Simulation summary

Within HSE06 on r2SCAN geometries, an O atom (bonded to 1 In and 2 Ga; 2.96 Å from the defect) at an O vacancy with two H 3.9 and 4.1 Å away (charge 0; as two H on metals; the missing O was bonded to 3 Ga; the metals nearest to the vacant site are Ga at 2.1 Å, Ga at 2.1 Å, Ga at 2.8 Å, Ga at 2.9 Å and Ga at 2.9 Å) in amorphous indium-gallium oxide (1:5 In:Ga) (remark: such values missed their lab check; a learned potential made the glass; includes a lasting rearrangement of the glass) is found to have a ¹⁷O quadrupole coupling C_Q (eQV_zz/h) of 4.31 MHz.
An O atom (neighbours Ga at 1.80 Å (which has 4 O), Ga at 1.82 Å (5 O), Zn at 2.09 Å (5 O); 3.04 Å from the defect) at an O vacancy (charge +2; the missing O was bonded to 3 Ga; nearest metals Ga at 2.6 Å, Ga at 2.7 Å, Ga at 2.8 Å, Ga at 3.0 Å and Ga at 3.4 Å) in amorphous gallium-zinc oxide (5:1 Ga:Zn) was studied in LAK on r2SCAN geometries (remark: such values missed their lab check; a learned potential made the glass), where its ¹⁷O quadrupole coupling C_Q (eQV_zz/h) equals 4.67 MHz and its electric-field-gradient (EFG) asymmetry η equals 0.85.
An O atom (bonded to 3 Ga; 3.62 Å from the defect) at an O vacancy with one H 3.4 Å away (charge +1; as H on metal; the missing O was bonded to 2 Ga and 1 Zn; the metals nearest to the vacant site are Ga at 1.7 Å, Ga at 2.0 Å, Zn at 2.1 Å, Ga at 3.3 Å and Zn at 3.4 Å) in amorphous gallium-zinc oxide (2:1 Ga:Zn) was studied in HSE06 on r2SCAN geometries (remark: such values missed their lab check; a learned potential made the glass), where its ¹⁷O quadrupole coupling C_Q (eQV_zz/h) equals 4.88 MHz.
An O atom (bonded to 4 In; 3.55 Å from the defect) at an O vacancy holding two H (charge 0; as two H on metals; the missing O was bonded to 2 In and 2 Zn; nearest metals Zn at 2.1 Å, In at 2.3 Å, In at 2.5 Å, In at 3.0 Å and Zn at 3.3 Å) in amorphous In-Zn oxide (In:Zn = 2:1) was studied in LAK on r2SCAN geometries (remark: such values missed their lab check; a learned potential made the glass; includes a lasting rearrangement of the glass; the sign means little, as η is near 1), where its ¹⁷O quadrupole coupling C_Q (eQV_zz/h) equals -1.20 MHz.
An O atom (bonded to 1 In and 2 Ga; 2.45 Å from the defect) at an O vacancy holding two H (charge 0; as two H on metals; the missing O was bonded to 2 In and 2 Ga; nearest metals In at 1.9 Å, Ga at 2.1 Å, In at 2.1 Å, Ga at 2.9 Å and Ga at 3.4 Å) in amorphous indium-gallium oxide (2:1 In:Ga) was studied in r²SCAN (remark: such values missed their lab check; a learned potential made the glass; includes a lasting rearrangement of the glass), where its ¹⁷O quadrupole coupling C_Q (eQV_zz/h) equals 5.70 MHz and its electric-field-gradient (EFG) asymmetry η equals 0.26.
An O atom (bonded to 1 In, 1 Ga and 1 Zn; 3.79 Å from the defect) at an O vacancy (charge +2; the missing O was bonded to 2 Ga and 1 Zn; nearest metals Ga at 1.9 Å, Zn at 2.1 Å, Ga at 2.6 Å, Ga at 3.4 Å and Ga at 3.4 Å) in amorphous In-Ga-Zn-O (In:Ga:Zn = 1:4:1) was studied in r²SCAN (remark: such values missed their lab check; a learned potential made the glass; includes a lasting rearrangement of the glass; the sign means little, as η is near 1), where its ¹⁷O quadrupole coupling C_Q (eQV_zz/h) equals -5.27 MHz and its electric-field-gradient (EFG) asymmetry η equals 0.93.
An O atom (bonded to 2 In and 1 Ga; 3.58 Å from the defect) at interstitial H (charge +1; as a hydroxyl; nearest metals Zn at 2.3 Å, Zn at 2.4 Å, Ga at 2.4 Å, Ga at 2.5 Å and In at 3.0 Å) in amorphous In-Ga-Zn-O (In:Ga:Zn = 2:3:1) was studied in r²SCAN (remark: such values missed their lab check; a learned potential made the glass), where its ¹⁷O quadrupole coupling C_Q (eQV_zz/h) equals 5.43 MHz and its electric-field-gradient (EFG) asymmetry η equals 0.71.
Within HSE06 on r2SCAN geometries, an O atom (bonded to 2 Ga and 2 Zn at 1.86 to 2.28 Å) in amorphous gallium-zinc oxide (1:1 Ga:Zn) (sample 5, generated by quenching, no defect introduced) (remark: such values missed their lab check; a learned potential made the glass; the sign means little, as η is near 1) is found to have a ¹⁷O quadrupole coupling C_Q (eQV_zz/h) of 3.68 MHz.